* Mo₄W₃ (space group Fmm2, no. 42), +1.6% strain applied along the [001] axis: BEEF-vdW density of electronic states g(E) within roughly 0.2 eV on either side of the Fermi level 0.588 states/eV per atom
* GeCu₂O₄ (space group C2/c, no. 15), (110) plane strained biaxially by -1.5%, remaining dimensions unchanged: hybrid DFT (HSE06) calculated bandgap energy 3.18 eV
* Mn₂HfSr₃O₉ (space group P-3m1, no. 164): LDA+U maximum spin magnetic moment on a single atom 2.909 μB
* V₂C (divanadium carbide) (space group Pnma, no. 62): DFT (r2SCAN) reflectance (589 nm) 56.40 %, refractive index n (λ = 589 nm) 3.887, 589 nm extinction coefficient 3.432, refractive index n (λ = 193 nm) 1.831, 193 nm extinction coefficient 2.669
* FeSi (iron monosilicide) (space group P2₁/c, no. 14), +1.6% strain applied along the [100] axis: DFT (r2SCAN) net magnetization 0.48 Bohr magnetons per atom; vs experiment: unstrained FeSi (phase not stated): saturation moment per atom = 0.1 μB (5 K, disordered alloy, per Fe atom, magnetisation measurements)
* BNH₅Br (space group Cmc2₁, no. 36): DFT (LDA) (remark: doubtful) hole eff. mass (directional harmonic avg.) 1.468 m_e
* Co₃NbTi₂ (space group Amm2, no. 38), at a pressure of 5 GPa: DFT (PBEsol) density of electronic states g(E) within roughly 0.2 eV on either side of the Fermi level 1.329 states/eV per atom, spin polarization around the Fermi energy -24.98 %, maximum spin magnetic moment on a single atom 0.977 μB
* IrF₃ (iridium trifluoride) (space group R-3c, no. 167): optB88-vdW hole eff. mass (directional harmonic avg.) 2.176 m_e